Calculated properties

Task: estimate the PET-OMAD-S (machine-learned potential) result for Li2Pb2S3 (C2/m, monoclinic).
Answer: formation energy per atom -0.9 eV atom⁻¹